First-principles data

| Formula | Space group | Case | Theory | Remark | Result |
|---|---|---|---|---|---|
| HfZrO4 | Pc | Ga on Hf's site next to a vacancy of O, on the O site with 2 Hf + 1 Zr neighbours at a mean 2.11 Å, net spin 1 μB at charge +2 and 0 μB at charge +1 | HISS | the host also self-traps holes; such barriers missed their lab check, and real ones can be far lower | classical activation energy for hole capture at charge +1, from the CC diagram 0.04 eV; Marcus-theory energy barrier to hole capture, initial charge +1 0.04 eV |
| zincite (zinc monoxide) | - | Mo replacing Zn (MoZn), net magnetization 0 μB (q = +4), 1 μB (q = +3) | HISS | an unsure charge correction; from an extrapolated curve; such barriers missed their lab check, and real ones can be far lower | E_b,n (classical, CC diagram, q = +4 before capture) 0.50 eV |
| alpha-quartz germanium oxide | P3121, trigonal | N replacing O (NO), net magnetization 2 μB (q = +1), 1 μB (q = 0) | HSE06 hybrid DFT | the same atoms are lower as another defect; from an extrapolated curve; such barriers missed their lab check, and real ones can be far lower | E_b,n (classical, CC diagram, q = +1 before capture) 0.82 eV; classical activation energy for hole capture at charge 0, from the CC diagram 0.00 eV |
| alpha-aluminium oxide | R-3c, rhombohedral | C replacing Al (CAl), net magnetization 1 μB (q = -2), 2 μB (q = -3) | HSE06 hybrid DFT | one charge is never the lowest (negative U); the spin is unsure; such barriers missed their lab check, and real ones can be far lower | E_b,n (classical, CC diagram, q = -2 before capture) 0.02 eV; Marcus barrier height for electron trapping at the defect with charge -2 0.03 eV |